Computed values

compound	space group	case	functional	remark	result
inward diffusion of P at the Al/Sc-terminated Al3Sc(111) surface	-	1.1 P atoms/nm², from its most stable site on the surface to that up to 2.15 Å deep	BEEF-vdW on rescaled rev-vdW-DF2 geometries	not checked against measurements; the saddle leads to a state with a displaced host atom	overall barrier height excluding zero-point energy 1.79 eV
clean ($\bar{1}$11) facet of m-HfO$_{2}$	-	band of the skeletal bend at Si bonded to two C, N and O (mixed with the skeletal bend at Hf bonded to N and six O; the lower in wavenumber of 2 such; one mode per cell) at the reacting site after the step SiMe2(NMe2)2 → SiMe2(NMe2)* + NMe2*, lateral cell size 1.3 nm²	rev-vdW-DF2	not checked against measurements; the product may have lower forms; less sure, as it couples to atoms that were held	infrared intensity I$_{⊥}$ (per cell, field perpendicular to the surface plane) 0.1 km/mol
reaction IrCp(CO)2* → Ir(CO)2* + (Cp)* on Ir(211) precovered with 1.6 (Cp) per nm²	-	simulation cell of 1.82 nm² in the surface plane	optB88-vdW//rev-vdW-DF2	the same calculation in rev-vdW-DF2 missed its lab check on clean surfaces' barriers; no saddle, and the path may rise further	barrier along the proposed path, relative to the adsorbed reactant 0.20 eV; highest energy on the proposed pathway, relative to the vapour-phase reactant -4.40 eV
Ni1 Si2	Fm$\bar{3}$m	N$_\text{i}$–V$_\text{Si}$ pair, in a hole beside the vacant site	r2SCAN	the real crystal may never be dilute in its defects	defect relaxation volume (192-site supercell) 2.4 Å³; d$_{min}$(defect–Si) 1.74 angstrom; distance from the N defect atom to the center of the vacant site 2.28 angstrom; Bader charge of the N defect atom -2.26 e
w-AlN	-	K$_\text{Al}$, net magnetization 0 μB (q = 0), 1 μB (q = -1)	HISS + one-dimensional multiphonon theory with HSE06 coupling	the spin is unsure; may be a broken-symmetry spin state; from an extrapolated curve; other routes probably dominate; depends on where the coupling is taken; such values missed their lab check badly, and real capture can be far faster	hole trapping cross-section at 300 K, direct multiphonon mechanism, trap charge -1 before capture 2.9e-17 cm²
bulk solid LaCl$_{3}$	P63/m	etch reaction LaCl3(s) + 3 NH3(g) → La(NH2)3(g) + 3 HCl(g)	ωB97M-V//r2SCAN+rVV10	only r2SCAN+rVV10 has a lab check's verdict	energy change of the overall reaction per etched atom 8.31 eV
interstitial C close to the interface of a nitrided SiO$_{2}$ layer on 4H-SiC(11$\bar{2}$0)	-	position 0.9 Å into a-SiO$_{2}$ from interface 2, 1 N nearest neighbours at charge +2, 1 H + 1 O + 2 Si nearest neighbours at charge -2	r2SCAN	one site in one model; includes a wider rearrangement of the stack; the defect moves or rebonds away from this site; the same calculation in HSE06 missed its lab check	effective correlation energy U_eff at charge state -1 0.94 eV
p(2×1)-O/Mo(110) (0.5 ML, threefold hollow)	-	C atom (in C12H10Co2O6; bonded to 3 C and Co) of reacted dicobalt hexacarbonyl tert-butylacetylene (rearranged), 0.55 nm⁻² coverage	r2SCAN ΔSCF on r2SCAN+rVV10 geometries	not checked against measurements; other products may be lower	core-level C 1s binding-energy shift (relative to C bonded to 2 C and 2 Co in gaseous CCTBA, after adding the adsorbate-free surface's work function) -0.77 eV; initial-state part of the C 1s shift (relative to C bonded to 2 C and 2 Co in gaseous CCTBA, after adding the adsorbate-free surface's work function) 0.58 eV; final-state (screening) part of the C 1s shift (relative to C bonded to 2 C and 2 Co in gaseous CCTBA, after adding the adsorbate-free surface's work function) -1.35 eV
OH-terminated α-cristobalite SiO$_{2}$(101) with 4.9 single Si-OH groups per nm²	-	band of the symmetric C-H stretch of CH2 bonded to C and Mo (one mode per cell) at the reacting site after the step O-MoCl4* + AlEt3 → O-MoEtCl3* + AlEt2Cl (earlier: MoCl5 binds at O-H and loses Cl as HCl), lateral cell size 1.6 nm²	rev-vdW-DF2	not checked against measurements; the product may have lower forms	infrared intensity I$_{⊥}$ (per cell, field perpendicular to the surface plane) 1.3 km/mol
alpha-quartz GeO2	P3121	Al on Ge's site next to N on O's site, charge 0, spin 1, about C1 symmetry, nucleus: Al with 3 O at 1.70 to 1.71 Å and 1 N at 1.97 Å, part of the defect, 1.97 Å from the atom with the most spin	r2SCAN on HSE06 geometries	the isotropic part lacks core polarization	isotropic component of the aluminum-27 hyperfine interaction -15.7 MHz; ²⁷Al dipolar hyperfine coupling b (A$_{∥}$ = a$_{iso}$ + 2b) 1.03 MHz
hydroxylated bixbyite In2O3(111), with 3.4 bridging OH per nm²	-	surface O atom (bonded to H and In, and to In of the adsorbate; 0.7 Å above the adsorbate-free surface's top heavy atom) beside the adsorbed product of the step O-H* + InMe3 → O-InMe2* + CH4, coverage 0.56 per nm²	r2SCAN ΔSCF on r2SCAN+rVV10 geometries	its lab check passed, but had no case like this; the product may have lower forms	O 1s core-level binding energy (CLBE, from the surface's pre-adsorption vacuum level, aligned to one measured peak) 535.68 eV; O 1s relative binding energy (substrate line set to zero) 1.81 eV; O 1s initial-state shift vs. the substrate line 0.54 eV; screening component of the substrate-referenced oxygen 1s binding-energy shift 1.27 eV
Si	P6$_{3}$/mmc	hexagonal-diamond structure, in shear on (10-10) along [-12-10], other stresses relaxed	r2SCAN	-	small-strain shear modulus 74 GPa